Computed values

[PBEsol on r2SCAN geometries] Si3N4, recoiling Si atom, β-Si3N4 structure, bonded to 4 N, 182-atom cell at 0 K, kicked about 3° off the line of one of its bonds, away from that neighbour, 68° from pointing at a bonded neighbour, 87° from the c axis, on a line that passes 1.4 Å from the N atom 4.8 Å ahead, one trajectory after a recoil of 39.1 eV (remark: not checked against measurements): stored energy of the relaxed damage = 16.49 eV
[r2SCAN+rVV10] 6-cation-layer unsupported (001) slab of anatase TiO2 (space group I41/amd), 2×2 supercell, 3 HF adsorbed on each surface per 57 Å² cell (remark: not checked against measurements): relative change in interlayer spacing from the bulk value for cation layers 1 and 2 (layer 1 at the surface, mean of the two faces) = -0.6 %, relative change in interlayer spacing from the bulk value for cation layers 2 and 3 (layer 1 at the surface, mean of the two faces) = -0.1 %, relative change in interlayer spacing from the bulk value for cation layers 3 and 4 (layer 1 at the surface, mean of the two faces) = 0.0 %
[LAK on r2SCAN geometries] amorphous indium gallium oxide with an atomic In:Ga ratio of 1:2, Ga atom (bonded to 4 O; 3.50 Å from the defect) at interstitial H (charge -1; as H on metal; nearest metals Ga at 1.8 Å, In at 1.9 Å, In at 2.7 Å, Ga at 2.9 Å and Ga at 3.4 Å) (remark: such values missed their lab check; a learned potential made the glass; usually not the lowest form at this charge; the sign means little, as η is near 1): gallium-71 quadrupolar coupling C_Q = 20.5 MHz
[ωB97M-V/SMD//B3LYP-D4] intermediate in the aqueous cleavage of the Si-O bond of Si(OH)3-OSi(OH)3 (a cluster model of SiO2) by water, 3 further explicit waters, in pure water, associative path; at this point: adduct: Wiberg bond index of the Si–O bond to the leaving group = 0.63, IAO atomic charge at the Si centre = 1.87 e, leaving O atom charge (IAO) = -1.03 e
[one-shot HSE06 on r2SCAN+rVV10 orbitals and geometries] a free-standing (110) film of 12 cation layers cut from tetragonal (P42/nmc) HfO2, indexed on a 3.6 × 3.6 × 5.2 Å cell, bare (remark: not checked against measurements; it may have no barrier to the lower form; only metastable): surface energy (mean of both faces) = 1.58 J m-2, excess energy over the monoclinic bulk crystal (space group P21/c) = 368.6 meV per cation
[r2SCAN with semicore states] amorphous InGaZnO4 of low density (4.75 g/cm³), 24 In atoms, defect-free, quenched sample 7 (remark: such values missed their lab check, which had only other elements; a learned potential made the glass): mean absolute ¹¹⁵In quadrupolar coupling constant C_Q over all sites = 252 MHz, magnitude of the ¹¹⁵In quadrupole coupling constant C_Q averaged over the 17 atoms with 5 O nearest neighbors = 250 MHz, magnitude of the ¹¹⁵In quadrupole coupling constant C_Q averaged over the 5 atoms with 6 O nearest neighbors = 199 MHz
[LAK on r2SCAN geometries] amorphous gallium zinc oxide with an atomic Ga:Zn ratio of 1:5, Zn atom (with a share of the trapped electrons; neighbours O at 1.92, 2.01 and 2.16 Å; nearest metal Ga at 2.39 Å; 2.51 Å from the defect) at interstitial H (charge -1; as a hydroxyl; nearest metals Ga at 2.4 Å, Zn at 2.5 Å, Zn at 2.5 Å, Zn at 2.6 Å and Zn at 3.0 Å) (remark: such values missed their lab check; a learned potential made the glass; it may ionize in a larger cell; metals trap two of the electrons, and in HSE06 such forms are almost never as stable as charge +1; includes a lasting rearrangement of the glass): zinc-67 quadrupolar coupling C_Q = -19.3 MHz, asymmetry parameter η of the electric field gradient tensor = 0.70
[transition-state theory on r2SCAN+rVV10] Co(0001), with a full layer of H in fcc hollows, reaction BuSH → SH* + C4H9* (BuSH = butanethiol), 0.84 nm² cell, gas at 10 Pa (remark: this method missed its lab check on sticking probabilities; with estimated vibrations): lg(A/s⁻¹) for the forward reaction of the adsorbed reactant, T = 250 °C = 11.6, log10[k(250 °C)/s⁻¹] for the adsorbed precursor state reacting = -6.7
[rev-vdW-DF2] HCl adsorbed on Si-terminated tetragonal MoSi2(112) precovered with 4.8 Si per nm², 1.24 nm² cell: net charge of the adsorbed species by Bader analysis = -0.08 e, ΔΦ (after minus before adsorption) = 0.13 eV, highest unscaled harmonic adsorbate frequency ω_max = 2442 cm^-1
[DFT-r2SCAN] amorphous In-Ga-Zn oxide (In:Ga:Zn = 2:1:2), H atom (neighbours Zn at 1.71 Å (which has 3 O), Zn at 1.73 Å (3 O); nearest O at 2.71 and 2.90 Å) at an O vacancy holding two H (charge +2; as one H on metal and a hydroxyl; the missing O was bonded to 1 In, 1 Ga and 2 Zn; nearest metals Zn at 1.8 Å, Zn at 2.0 Å, Ga at 2.2 Å, In at 2.9 Å and Zn at 3.3 Å) (remark: such values missed their lab check, which had only other elements; a learned potential made the glass): quadrupolar coupling C_Q(²H) = -0.039 MHz, asymmetry parameter η of the electric field gradient tensor = 0.89
[scalar-relativistic LDA] two-atom system of uncharged S and Te in free space, different orbitals for different spins, lowest state found (remark: unlike r2SCAN's): net number of unpaired spins at a separation of 0.3 Å = 0.00
[ωB97M-V//ωB97X-D3(BJ)] gaseous SiF3(OMe), name: trifluoro(methoxy)silane (remark: not checked against measurements): ionization energy without geometry relaxation = 12.09 eV, adiabatic IE = 11.14 eV
[r2SCAN-D4//ωB97X-D3(BJ)] gas-phase dissociation Te(iPr)2 → Te(iPr) + iPr (remark: not checked against measurements; a structure keeps a stray imaginary mode): bond dissociation energy at 0 K = 1.82 eV
[RPBE on r2SCAN geometries] Si(100)-2×1 fully covered by Br-Si-Si-Br dimers, one impact of a neutral 50 eV Ar atom, incident along the normal, aimed at a point 0.1 Å from the highest atom, which is Br, on a line that passes 0.10 Å from Br 2.1 Å above the top and 0.70 Å from Si at the top, slab at 0 K, at the moment of the greatest force on the projectile (remark: not checked against measurements; one trajectory, not a mean): PE vs. resting slab + distant projectile = 35.04 eV
[optB88-vdW//rev-vdW-DF2] CHC on CH3C-precovered Rh(111) (4.0 CH3C/nm²), in-plane cell area 1.01 nm² (remark: the same calculation in rev-vdW-DF2 missed its lab check on clean surfaces): E_f (vs. CH4(g), H2(g)) = 2.71 eV, change in adsorption energy relative to the clean surface (positive = weaker binding) = 0.14 eV
[DFT-r2SCAN] bcc W(110) / 1 atomic plane of hcp Ti(0001) / bcc W(110) junction, layers bottom-up, 15:14:15 surface cells, max. strain 1.3%, close-packed directions parallel (remark: an idealized interface; a layer is distorted or partly rebuilt): interfacial separation between Ti and the underlying W = 2.26 angstrom, closest W–Ti contact between the titanium layer and the tungsten below it = 2.69 angstrom
[transition-state theory on optB88-vdW//r2SCAN+rVV10 (no better than guessing on published processes)] Cu(111) (clean) vs. a-InGaZnO4 (6.9 OH nm⁻²), initial uptake of HfCl4 with no inhibitor, p_precursor = 10 Pa (remark: r2SCAN+rVV10 missed its lab check on sticking probabilities; first steps on ideal surfaces, not a film's selectivity; one patch of a glass that a learned potential made; the limits are for a further step that takes 1 s or no time; the slab has a lower form; this approach missed its lab check on selectivity; uptake on InGaZnO4 may be too high): lower bound on the orders of magnitude by which uptake is faster on Cu(111) than on InGaZnO4 at 150 °C = -8.1, lower bound on the orders of magnitude by which uptake is faster on Cu(111) than on InGaZnO4 at 250 °C = -9.6, lower bound on the orders of magnitude by which uptake is faster on Cu(111) than on InGaZnO4 at 350 °C = -10.6, upper limit of the log10 uptake-rate ratio Cu(111)/InGaZnO4 at 150 °C = 0.0, upper limit of the log10 uptake-rate ratio Cu(111)/InGaZnO4 at 250 °C = 0.0, upper limit of the log10 uptake-rate ratio Cu(111)/InGaZnO4 at 350 °C = 0.0
[PBEsol on r2SCAN+rVV10 geometries] perovskite BaTiO3, (111) film clamped to the lattice of SrRuO3, space group R3m, pseudocubic axes a ≤ b ≤ c (remark: not checked against measurements): ⟨Z*aa⟩ of O = -3.13 e, average Born dynamical charge of O along b = -3.13 e, mean Born effective charge Z*cc of O = -3.14 e
[HSE06//r2SCAN+rVV10] initially clean, siloxane-terminated α-quartz SiO2(0001) with 2.8 O/nm² replaced by Cl (2 Cl per O), surface area of 1.44 nm² per cell (remark: a rebuilt layer, which a real surface needn't reach): shift of the vacuum level from the unmodified surface, relative to the potential deep in the slab = 0.04 eV
[ωB97X-D3(BJ)] transition state of the gas-phase abstraction Pt(MeCp)(CH3)3 + H → Pt(cyclo[C(CH2)CHCHCHCH])(CH3)3 + H2, reaction path with spin multiplicity 2: C···H separation in the bond undergoing cleavage = 1.32 angstrom, C–H Mayer BO (bond being broken) = 0.51, forming H-H bond distance = 0.97 angstrom, Mayer bond order of the forming H-H bond = 0.48
[PW6B95-D3(BJ)//ωB97X-D3(BJ)] gas-phase abstraction from ScCl3 by SiH3 to form ScCl2 and SiH3Cl (remark: the same calculation in ωB97M-V missed its lab check on transition metals' reaction enthalpies): ΔHr(T = 298 K) = 41.6 kJ/mol
[optB88-vdW//rev-vdW-DF2] reaction Si3H8* + Cl* → SiH3SiH2SiH2* + HCl* on Si-terminated C54-TiSi2(111) precovered with 10.3 Cl per nm², in-plane cell area 1.36 nm² (remark: the same calculation in rev-vdW-DF2 missed its lab check on clean surfaces' barriers; the layer has a lower arrangement that the search missed; the barrier may be too high, as the path starts above the reactants' lowest state; the surface itself rearranges; may include a further rebuilding of the surface; it binds differently on the clean surface): ΔETS relative to the clean surface (gas-phase reference for both) = 2.32 eV
[DFT (LDA)] wurtzite GaN with 2.08% Mg on the cation sublattice and 2.08% O on the anion sublattice, fully relaxed, single Ga47MgN47O SQS, single domain (remark: the same calculation in r2SCAN+rVV10 missed its lab check): d33 piezoelectric coefficient = 2.9 pm/V, d31 piezoelectric coefficient = -1.5 pm/V, d15 piezoelectric coefficient = -3.5 pm/V, d33,f (clamped film, along c) = 2.10 pm/V
[HSE06+rVV10 on r2SCAN+rVV10 geometries] Cu adatom on free-standing graphene with a hexavacancy (one six-membered ring missing) whose 6 rim atoms are replaced by O (remark: the same calculation in r2SCAN+rVV10 missed its lab check): E_bind at the most favourable binding site, free-atom reference, positive when bound = 0.25 eV, energy of the transition state for crossing the sheet, with the free atom as zero = 0.00 eV, energy of the lowest-energy site referenced to the adatom on the pristine sheet = 0.00 eV, ETS for penetration vs. adatom on the pristine sheet = 0.25 eV